First-principles data

According to DFT (r2SCAN), Sc2MoO6 [P42/mnm] (at 300 K) has a lattice contribution to the thermal conductivity along a within one grain of size 100 nm of 4.3 W m⁻¹ K⁻¹, a lattice thermal conductivity along the b axis within a single 100 nm grain of 4.3 W m⁻¹ K⁻¹ and a phonon thermal conductivity in the c direction inside one 100 nm grain of 4.0 W m⁻¹ K⁻¹.

According to DFT (r2SCAN), gamma-anhydrous calcium sulfate [P6422] (at 600 K) has a phonon thermal conductivity in the c direction inside one 100 nm grain of 1.9 W m⁻¹ K⁻¹.

At the DFT (r2SCAN) level, Cs2B12Cl12 [R-3] (at 300 K) shows a lattice contribution to the thermal conductivity along a within one grain of size 100 nm of 0.19 W m⁻¹ K⁻¹, a lattice thermal conductivity along the b axis within a single 100 nm grain of 0.19 W m⁻¹ K⁻¹ and a phonon thermal conductivity in the c direction inside one 100 nm grain of 0.13 W m⁻¹ K⁻¹.

At the r2SCAN+U+rVV10 level, cobalt(II) fluorosulfate (CoS2O6F2) [P-3] (at 300 K) shows a lattice contribution to the thermal conductivity along a within one grain of size 100 nm of 2.7 W m⁻¹ K⁻¹, a lattice thermal conductivity along the b axis within a single 100 nm grain of 2.7 W m⁻¹ K⁻¹ and a phonon thermal conductivity in the c direction inside one 100 nm grain of 0.76 W m⁻¹ K⁻¹.